- indium gallium oxide (amorphous, 1 In per 5 Ga), Ga atom (bonded to 4 O; to 5 O without the defect; 2.18 Å from the defect) at an O vacancy with two H 4.2 and 7.2 Å away (charge +2; as one H on metal and a hydroxyl; the missing O was bonded to 3 Ga; the metals nearest to the vacant site are Ga at 1.9 Å, Ga at 2.2 Å, Ga at 2.3 Å, Ga at 3.0 Å and Ga at 3.0 Å): HSE06 on r2SCAN geometries (remark: such values missed their lab check; a learned potential made the glass) quadrupole coupling C_Q of ⁷¹Ga -14.2 MHz
- amorphous mixed oxide of indium, gallium and zinc in the atomic proportions 2:3:1, Ga atom (bonded to 4 O; 3.96 Å from the defect) at interstitial H (charge -1; as H on metal; nearest metals Zn at 1.6 Å, Ga at 1.7 Å, Ga at 3.2 Å, Ga at 3.5 Å and Zn at 3.6 Å): r2SCAN (remark: such values missed their lab check; a learned potential made the glass; usually not the lowest form at this charge) quadrupole coupling C_Q of ⁷¹Ga -16.0 MHz, field-gradient asymmetry η 0.69
- amorphous mixed oxide of indium, gallium and zinc in the atomic proportions 1:3:6, Ga atom (bonded to 4 O; to 5 O without the defect; 2.27 Å from the defect) at an O vacancy (charge +2; the missing O was bonded to 1 Ga and 3 Zn; nearest metals Zn at 2.2 Å, Ga at 2.3 Å, Zn at 2.5 Å, Zn at 2.6 Å and Ga at 3.1 Å): LAK on r2SCAN geometries (remark: such values missed their lab check; a learned potential made the glass; includes a lasting rearrangement of the glass) quadrupole coupling C_Q of ⁷¹Ga 17.1 MHz
- amorphous In-Ga-Zn oxide (In:Ga:Zn = 3:2:1), Ga atom (bonded to 4 O; to 5 O without the defect; 2.46 Å from the defect) at interstitial H (charge -1; as a hydroxyl; nearest metals Ga at 2.4 Å, Ga at 2.5 Å, In at 2.6 Å, In at 2.9 Å and Ga at 3.3 Å): LAK on r2SCAN geometries (remark: such values missed their lab check; a learned potential made the glass; metals trap two of the electrons, and in HSE06 such forms are almost never as stable as charge +1) quadrupole coupling C_Q of ⁷¹Ga 24.5 MHz
- gallium zinc oxide (amorphous, 5 Ga per 1 Zn), Ga atom (bonded to 4 O; 3.29 Å from the defect) at interstitial H (charge -1; as a hydroxyl; nearest metals Ga at 2.4 Å, Ga at 2.5 Å, Ga at 2.8 Å, Ga at 3.0 Å and Ga at 3.2 Å): r2SCAN (remark: such values missed their lab check; a learned potential made the glass; metals trap two of the electrons; includes a lasting rearrangement of the glass) quadrupole coupling C_Q of ⁷¹Ga 21.2 MHz, field-gradient asymmetry η 0.89
- gallium zinc oxide (amorphous, 1 Ga per 2 Zn), Ga atom (bonded to 4 O; 2.52 Å from the defect) at interstitial H (charge -1; as a hydroxyl; nearest metals Zn at 2.4 Å, Zn at 2.4 Å, Ga at 2.5 Å, Zn at 2.9 Å and Zn at 3.1 Å): r2SCAN (remark: such values missed their lab check; a learned potential made the glass; metals trap two of the electrons, and in HSE06 such forms are almost never as stable as charge +1; includes a lasting rearrangement of the glass) quadrupole coupling C_Q of ⁷¹Ga -11.0 MHz, field-gradient asymmetry η 0.21
- amorphous In-Ga oxide (In:Ga = 1:2), Ga atom (bonded to 5 O; 3.85 Å from the defect) at an O vacancy (charge +2; the missing O was bonded to 2 In and 1 Ga; nearest metals Ga at 2.1 Å, In at 2.2 Å, In at 2.4 Å, Ga at 2.9 Å and Ga at 3.4 Å): HSE06 on r2SCAN geometries (remark: such values missed their lab check; a learned potential made the glass) quadrupole coupling C_Q of ⁷¹Ga -21.5 MHz
- amorphous mixed oxide of indium, gallium and zinc in the atomic proportions 1:4:1, Ga atom (bonded to 4 O; 3.74 Å from the defect) at an O vacancy (charge +2; the missing O was bonded to 3 Ga; nearest metals Ga at 1.6 Å, Ga at 2.3 Å, Ga at 3.0 Å, Ga at 3.2 Å and Ga at 3.3 Å): LAK on r2SCAN geometries (remark: such values missed their lab check; a learned potential made the glass; includes a lasting rearrangement of the glass) quadrupole coupling C_Q of ⁷¹Ga 20.5 MHz
- Ga2O3 with an amorphous structure, Ga atom (with a share of the trapped electrons; neighbours O at 1.89, 2.03, 2.04 and 2.10 Å; nearest metal Ga at 2.42 Å; 3.63 Å from the defect) at an O vacancy holding one H (charge -1; as H on metal; the missing O was bonded to 3 Ga; nearest metals Ga at 1.9 Å, Ga at 2.0 Å, Ga at 2.2 Å, Ga at 3.0 Å and Ga at 3.2 Å): LAK on r2SCAN geometries (remark: such values missed their lab check; a learned potential made the glass; metals trap two of the electrons) quadrupole coupling C_Q of ⁷¹Ga -37.1 MHz, field-gradient asymmetry η 0.65
- gallium zinc oxide (amorphous, 2 Ga per 1 Zn), Ga atom (bonded to 5 O at 1.82 to 2.22 Å), defect-free, quenched sample 3: LAK on r2SCAN geometries (remark: such values missed their lab check; a learned potential made the glass) quadrupole coupling C_Q of ⁷¹Ga -19.1 MHz
- gallium zinc oxide (amorphous, 1 Ga per 1 Zn), Ga atom (bonded to 4 O; 3.40 Å from the defect) at an O vacancy (charge 0; the missing O was bonded to 1 Ga and 2 Zn; nearest metals Ga at 1.4 Å, Zn at 1.5 Å, Zn at 1.8 Å, Ga at 3.3 Å and Ga at 3.4 Å): r2SCAN (remark: such values missed their lab check; a learned potential made the glass) quadrupole coupling C_Q of ⁷¹Ga 13.5 MHz, field-gradient asymmetry η 0.80
- amorphous InGaZnO4, Ga atom (with a share of the trapped electrons; neighbours O at 1.92, 1.93 and 2.00 Å; H at 1.96 Å; nearest metal Ga at 2.49 Å; 1.47 Å from the defect) at an O vacancy holding one H (charge -1; as H on metal; the missing O was bonded to 2 Ga and 1 Zn; nearest metals Ga at 1.5 Å, Ga at 1.5 Å, Zn at 2.0 Å, Zn at 3.8 Å and In at 3.8 Å): r2SCAN (remark: such values missed their lab check; a learned potential made the glass; metals trap two of the electrons, and in HSE06 such forms are almost never as stable as charge +1) quadrupole coupling C_Q of ⁷¹Ga -16.2 MHz, field-gradient asymmetry η 0.42
- amorphous mixed oxide of indium, gallium and zinc in the atomic proportions 1:2:1, Ga atom (bonded to 6 O; to 5 O without the defect; 3.67 Å from the defect) at an O vacancy with one H 2.4 Å away (charge -1; as H on metal; the missing O was bonded to 3 Ga; the metals nearest to the vacant site are Ga at 1.4 Å, Zn at 2.0 Å, Ga at 2.3 Å, Zn at 3.0 Å and Ga at 3.2 Å): r2SCAN (remark: such values missed their lab check; a learned potential made the glass; metals trap two of the electrons, and in HSE06 such forms are almost never as stable as charge +1) quadrupole coupling C_Q of ⁷¹Ga 16.1 MHz, field-gradient asymmetry η 0.46